DFT results

Within r2SCAN+rVV10, the band of the bend of OH bonded to Si (2 modes per cell) at the reacting site after the step O-MoCl4* + H2O → O-MoCl3(OH)* + HCl (earlier: MoCl5 binds at O-H and loses Cl as HCl) on Q³ α-cristobalite SiO$_2$(101) surface (4.9 SiOH nm⁻²) (1.6 nm² cell) (remark: not checked against measurements; the product may have lower forms) is found to have a per-cell infrared absorption intensity for light polarized normal to the surface of 180 km/mol.
The band of the umbrella of SiH3 bonded to Si (one mode per cell) at the reacting site after the step SiH4(g) → SiH3* + H* (at the two atoms of one dimer (bare Si and bare Si)) on clean Si0.75Ge0.25(001)-2×1 (2.4 nm² cell) was studied in rev-vdW-DF2 (remark: not checked against measurements; the product may have lower forms), where its per-cell infrared absorption intensity for light polarized normal to the surface equals 100 km/mol.
Within DFT-PBEsol, the band of the Si-Si stretch of SiH3 bonded to Si (mixed with the motion of the slab's own bonds; Si-Si stretch of SiH2 bonded to two Si; one mode per cell) at the reacting site before the step Si2H5* → SiH* + SiH4(g) (at two bonded surface atoms (Si-Si2H5 and Si-H)) on Si(110) covered with hydrogen except at the reacting site (1.3 nm² cell) (remark: not checked against measurements; less sure, as it couples to atoms that were held) is found to have a per-cell infrared absorption intensity for light polarized normal to the surface of 0.4 km/mol.
Within DFT-PBEsol, the band of the bend of GeH bonded to three Ge (2 modes per cell) at the reacting site after the step Si2H6(g) → Si2H5* + H* (at neighbouring atoms of two dimers in one row (bare Ge and bare Ge)) on clean Ge(001)-2×1 (2.6 nm² cell) (remark: not checked against measurements; the product may have lower forms; rough, from few k-points) is found to have an infrared intensity per cell, sum of the two in-plane polarizations of 830 km/mol.
Within rev-vdW-DF2, the band of the bend of OH bonded to two Hf (the 3rd highest in wavenumber of 5 such; one mode per cell) at the reacting site after the step O-H* + HfBr4 → O-HfBr3* + HBr on hydroxylated ($\bar{1}$11)-oriented monoclinic HfO$_2$ surface with 2.3 × 10¹⁴ terminal and 2.3 × 10¹⁴ bridging OH per cm² (1.3 nm² cell) (remark: not checked against measurements; the product may have lower forms) is found to have a per-cell infrared absorption intensity for light polarized normal to the surface of 62 km/mol.
Within DFT-PBEsol, the band of the O-H stretch of hydrogen-bonded OH bonded to In and Zn (one mode per cell) on amorphous InGaZnO$_4$ with 6.9 OH/nm² (1.2 nm² cell) (remark: not checked against measurements; one small patch, and a learned potential made the glass; rough, from few k-points) is found to have an infrared intensity per cell, sum of the two in-plane polarizations of 600 km/mol.
Within rev-vdW-DF2, the band of the symmetric N-H stretch of weakly hydrogen-bonded NH2 bonded to Si (5 modes per cell) at the reacting site before the step Mo(CO)6 → Mo(CO)5* + CO on β-Si3N4(0001) with 6.0 NH2 and 6.0 NH per nm² (1.5 nm² cell) (remark: not checked against measurements) is found to have a per-cell infrared absorption intensity for light polarized normal to the surface of 0.2 km/mol.
The band of the antisymmetric Ru-O stretch of O bonded to C and three Ru (mixed with the skeletal bend at Ru bonded to O and 9 Ru; 2 modes per cell) at the reacting site before the step OMe* + H* → MeOH (earlier: MeOH dissociates at a bond to H) on uncovered (0001) face of ruthenium (1.0 nm² cell) was studied in r2SCAN+rVV10 (remark: not checked against measurements), where its per-cell infrared absorption intensity for light polarized normal to the surface equals 0.2 km/mol.
The band of the bend of OH bonded to two Ga (mixed with the bend of OH bonded to Ga; the 4th highest in wavenumber of 6 such; 2 modes per cell) on hydroxylated (010) surface of β-Ga$_2$O$_3$ with terminal and bridging OH densities of 5.8 and 5.8 nm⁻² respectively (1.4 nm² cell) was studied in DFT-PBEsol (remark: not checked against measurements), where its per-cell infrared absorption intensity for light polarized normal to the surface equals 3.0 km/mol.
The band of the Al-O stretch of OH bonded to two Al (3 modes per cell) at the reacting site after the step O-H* + Hf(MeCp)2Me(OMe) → O-Hf(MeCp)2(OMe)* + CH4 on hydroxylated α-Al2O3(0001), with 15.3 bridging OH per nm² (1.4 nm² cell) was studied in DFT-PBEsol (remark: not checked against measurements; the product may have lower forms), where its per-cell infrared absorption intensity for light polarized normal to the surface equals 88 km/mol.
Within rev-vdW-DF2, the band of the Si-H stretch of SiH3 bonded to Si (one mode per cell) at the reacting site after the step SiH4(g) → SiH3* + H* (at the two atoms of one dimer (bare Si and bare Si)) on clean Si0.5Ge0.5(001)-2×1 (2.5 nm² cell) (remark: not checked against measurements; the product may have lower forms) is found to have a per-cell infrared absorption intensity for light polarized normal to the surface of 21 km/mol.
The band of the Mo-O stretch of O bonded to Mo (mixed with the twist of NH2 bonded to Al and Mo; bend of NH bonded to three Al; the lower in wavenumber of 2 such; one mode per cell) at the reacting site after the step N-H* + MoO2Cl2 → N-MoO2Cl* + HCl on NH$_2$/H-terminated AlN(10$\bar{1}$0) (one NH$_2$ on each surface Al, one H on each surface N) (0.9 nm² cell) was studied in rev-vdW-DF2 (remark: not checked against measurements; the product may have lower forms), where its per-cell infrared absorption intensity for light polarized normal to the surface equals 11 km/mol.
The band of the bend of OH bonded to two Sr (mixed with the skeletal bend at OH bonded to two Sr and Ti; 5 modes per cell) on hydroxylated tetragonal SrTiO3(001), SrO-ended, with 3.3 OH that bridge two Sr and 3.3 lattice OH per nm² (1.2 nm² cell) was studied in DFT-PBEsol (remark: not checked against measurements; the real surface's full reconstruction is left out), where its per-cell infrared absorption intensity for light polarized normal to the surface equals 0.1 km/mol.
Within DFT-PBEsol, the band of the bend of GaH bonded to three N (9 modes per cell) on GaN(0001), with H on three in four of the top Ga atoms (1.0 nm² cell) (remark: not checked against measurements; the slab has an unscreened polarization field; rough, from few k-points) is found to have an infrared intensity per cell, sum of the two in-plane polarizations of 3800 km/mol.